Simulation summary

crystal  symmetry  functional  result
Sm3NiGaS7  P63  r2SCAN meta-GGA  per-axis rms displacement of Sm atoms from equilibrium at 0 K 0.036 Å; per-axis rms displacement of Ni atoms from equilibrium at 0 K 0.047 Å; per-axis rms displacement of Ga atoms from equilibrium at 0 K 0.042 Å; per-axis rms displacement of S atoms from equilibrium at 0 K 0.051 Å
Ba2Cu2O3  C2/m  r2SCAN meta-GGA  per-axis rms displacement of Ba atoms from equilibrium at 0 K 0.041 Å; per-axis rms displacement of Cu atoms from equilibrium at 0 K 0.049 Å; per-axis rms displacement of O atoms from equilibrium at 0 K 0.071 Å
LiCaSb  Pnma  r2SCAN meta-GGA  per-axis rms displacement of Li atoms from equilibrium at 0 K 0.092 Å; per-axis rms displacement of Ca atoms from equilibrium at 0 K 0.055 Å; per-axis rms displacement of Sb atoms from equilibrium at 0 K 0.040 Å
Pr₃Au₃Sb₄  I4̄3d, cubic  r²SCAN+rVV10  per-axis rms displacement of Pr atoms from equilibrium at 0 K 0.036 Å; per-axis rms displacement of Au atoms from equilibrium at 0 K 0.035 Å; per-axis rms displacement of Sb atoms from equilibrium at 0 K 0.036 Å
KBeP3O9  P212121  r2SCAN meta-GGA  per-axis rms displacement of K atoms from equilibrium at 0 K 0.067 Å; per-axis rms displacement of Be atoms from equilibrium at 0 K 0.061 Å; per-axis rms displacement of P atoms from equilibrium at 0 K 0.043 Å; per-axis rms displacement of O atoms from equilibrium at 0 K 0.062 Å
Ag₂CdSiTe₄  I4̄2m, tetragonal  r²SCAN+rVV10  per-axis rms displacement of Ag atoms from equilibrium at 0 K 0.055 Å; per-axis rms displacement of Cd atoms from equilibrium at 0 K 0.050 Å; per-axis rms displacement of Si atoms from equilibrium at 0 K 0.052 Å; per-axis rms displacement of Te atoms from equilibrium at 0 K 0.043 Å
HfMoO₄  C2/m, monoclinic  r²SCAN+U  per-axis rms displacement of Hf atoms from equilibrium at 0 K 0.029 Å; per-axis rms displacement of Mo atoms from equilibrium at 0 K 0.030 Å; per-axis rms displacement of O atoms from equilibrium at 0 K 0.054 Å
YNiSn  Pnma  r2SCAN meta-GGA  per-axis rms displacement of Y atoms from equilibrium at 0 K 0.040 Å; per-axis rms displacement of Ni atoms from equilibrium at 0 K 0.047 Å; per-axis rms displacement of Sn atoms from equilibrium at 0 K 0.036 Å
InGeTe₃  R3̄, rhombohedral  r²SCAN+rVV10  per-axis rms displacement of In atoms from equilibrium at 0 K 0.046 Å; per-axis rms displacement of Ge atoms from equilibrium at 0 K 0.044 Å; per-axis rms displacement of Te atoms from equilibrium at 0 K 0.042 Å
SrRu2P2  I4/mmm  r2SCAN meta-GGA  per-axis rms displacement of Sr atoms from equilibrium at 0 K 0.044 Å; per-axis rms displacement of Ru atoms from equilibrium at 0 K 0.034 Å; per-axis rms displacement of P atoms from equilibrium at 0 K 0.045 Å
LiTa3O8  P21/c  r2SCAN meta-GGA  per-axis rms displacement of Li atoms from equilibrium at 0 K 0.098 Å; per-axis rms displacement of Ta atoms from equilibrium at 0 K 0.028 Å; per-axis rms displacement of O atoms from equilibrium at 0 K 0.054 Å
Cu2HfTeSeS  C2/m  r2SCAN meta-GGA  per-axis rms displacement of Cu atoms from equilibrium at 0 K 0.050 Å; per-axis rms displacement of Hf atoms from equilibrium at 0 K 0.033 Å; per-axis rms displacement of Te atoms from equilibrium at 0 K 0.036 Å; per-axis rms displacement of Se atoms from equilibrium at 0 K 0.042 Å; per-axis rms displacement of S atoms from equilibrium at 0 K 0.050 Å
Ba₃YFe₂O₉  P3m1, trigonal  r²SCAN+U  per-axis rms displacement of Ba atoms from equilibrium at 0 K 0.038 Å; per-axis rms displacement of Y atoms from equilibrium at 0 K 0.033 Å; per-axis rms displacement of Fe atoms from equilibrium at 0 K 0.036 Å; per-axis rms displacement of O atoms from equilibrium at 0 K 0.061 Å
BaSi2O5  Pnma  r2SCAN meta-GGA  per-axis rms displacement of Ba atoms from equilibrium at 0 K 0.043 Å; per-axis rms displacement of Si atoms from equilibrium at 0 K 0.045 Å; per-axis rms displacement of O atoms from equilibrium at 0 K 0.064 Å
chalcopyrite-type NaPN₂  -  r2SCAN meta-GGA  per-axis rms displacement of Na atoms from equilibrium at 0 K 0.063 Å; per-axis rms displacement of P atoms from equilibrium at 0 K 0.037 Å; per-axis rms displacement of N atoms from equilibrium at 0 K 0.052 Å
ScCoB₄  Pbam, orthorhombic  r2SCAN meta-GGA  per-axis rms displacement of Sc atoms from equilibrium at 0 K 0.040 Å; per-axis rms displacement of Co atoms from equilibrium at 0 K 0.035 Å; per-axis rms displacement of B atoms from equilibrium at 0 K 0.053 Å
Sr₆TeSe₂S₃  C2/m, monoclinic  r²SCAN+rVV10  per-axis rms displacement of Sr atoms from equilibrium at 0 K 0.043 Å; per-axis rms displacement of Te atoms from equilibrium at 0 K 0.038 Å; per-axis rms displacement of Se atoms from equilibrium at 0 K 0.044 Å; per-axis rms displacement of S atoms from equilibrium at 0 K 0.055 Å
FeIn₂O₄  I4₁/amd, tetragonal  r²SCAN+U  per-axis rms displacement of Fe atoms from equilibrium at 0 K 0.046 Å; per-axis rms displacement of In atoms from equilibrium at 0 K 0.033 Å; per-axis rms displacement of O atoms from equilibrium at 0 K 0.054 Å
Sr₂AlGeP  P2₁/m, monoclinic  r²SCAN+rVV10  per-axis rms displacement of Sr atoms from equilibrium at 0 K 0.046 Å; per-axis rms displacement of Al atoms from equilibrium at 0 K 0.056 Å; per-axis rms displacement of Ge atoms from equilibrium at 0 K 0.048 Å; per-axis rms displacement of P atoms from equilibrium at 0 K 0.053 Å
Ba3ZnON2  P4/mmm  r2SCAN meta-GGA  per-axis rms displacement of Ba atoms from equilibrium at 0 K 0.040 Å; per-axis rms displacement of Zn atoms from equilibrium at 0 K 0.046 Å; per-axis rms displacement of O atoms from equilibrium at 0 K 0.079 Å; per-axis rms displacement of N atoms from equilibrium at 0 K 0.070 Å
stannite-type Ag₂FeSnS₄  -  r2SCAN meta-GGA  per-axis rms displacement of Ag atoms from equilibrium at 0 K 0.056 Å; per-axis rms displacement of Fe atoms from equilibrium at 0 K 0.050 Å; per-axis rms displacement of Sn atoms from equilibrium at 0 K 0.041 Å; per-axis rms displacement of S atoms from equilibrium at 0 K 0.055 Å
B20 MnSi  P2₁3, cubic  r2SCAN meta-GGA  per-axis rms displacement of Mn atoms from equilibrium at 0 K 0.038 Å; per-axis rms displacement of Si atoms from equilibrium at 0 K 0.048 Å
RbAuCl₄  C2/c, monoclinic  r²SCAN+rVV10  per-axis rms displacement of Rb atoms from equilibrium at 0 K 0.059 Å; per-axis rms displacement of Au atoms from equilibrium at 0 K 0.041 Å; per-axis rms displacement of Cl atoms from equilibrium at 0 K 0.066 Å
MgFeSn₂O₆  P1, triclinic  r²SCAN+U  per-axis rms displacement of Mg atoms from equilibrium at 0 K 0.051 Å; per-axis rms displacement of Fe atoms from equilibrium at 0 K 0.042 Å; per-axis rms displacement of Sn atoms from equilibrium at 0 K 0.030 Å; per-axis rms displacement of O atoms from equilibrium at 0 K 0.053 Å